{"compound": "cubic Y2O3", "space_group": "Ia-3", "system": "Sb on Y's site, charge +1, spin 1/2, on the Y site with 6 O at a mean 2.28 Å, about C3 symmetry, nucleus: Y with 6 O at 2.24 to 2.36 Å, 3.52 Å from the atom with the most spin, mean of 3 alike", "method": "DD-PBE0 on HSE06 geometries", "remark": "this charge is never the stable one; the isotropic part lacks core polarization", "isotropic part of the ⁸⁹Y hyperfine tensor [MHz]": -1.28, "⁸⁹Y uniaxial hyperfine constant (A∥ − a_iso)/2 [MHz]": 0.10}